Simulation summary

GaZnPt₆ in Cmmm by LDA (VWN) (remark: doubtful: it includes the strain energy of another functional's geometry) -> E_mix (ref. Pt₃Zn and Pt₃Ga, both I4/mmm) -1.864 meV/atom